Simulation summary

trigonal Li<sub>2</sub>TeCl<sub>6</sub> (P-31m, #162) by r2SCAN+D3(BJ)-ATM => hole mass (harmonic mean over directions) 1.752 m_e
orthorhombic RbHg<sub>2</sub>InTe<sub>4</sub> (I222, #23) by mTASK (remark: doubtful) => hole mass (harmonic mean over directions) 1.350 m_e
orthorhombic Cu<sub>2</sub>ZnSiSe<sub>4</sub> (Fmm2, #42) by PBEsol => hole mass (harmonic mean over directions) 0.183 m_e, median energy of the optical transitions 4.000 eV
Li3VO4 (P2/c) by LDA => hole mass (harmonic mean over directions) 1.370 m_e
trigonal Cs<sub>2</sub>PbCl<sub>6</sub> (P-3m1, #164) by N12 (remark: doubtful) => hole mass (harmonic mean over directions) 3.940 m_e
tetragonal MgAg<sub>2</sub>SiS<sub>4</sub> (I-42m, #121) by HSE06 => hole mass (harmonic mean over directions) 1.089 m_e
Li5CuO4 (C2/m) by PBEsol (remark: doubtful) => hole mass (harmonic mean over directions) 3.173 m_e
orthorhombic GaAl<sub>4</sub>AsSb<sub>4</sub> (Imm2, #44) by r²SCAN => hole mass (harmonic mean over directions) 0.187 m_e